{"formula": "La6Ga2NF", "sg": "Fm-3m, No. 225", "xc": "r²SCAN+rVV10", "density of states at the Fermi level [per eV per atom]": 0.58}
{"formula": "K2AgCu3F12", "sg": "Cm, No. 8", "xc": "r2SCAN meta-GGA", "density of states at the Fermi level [per eV per atom]": 0.22}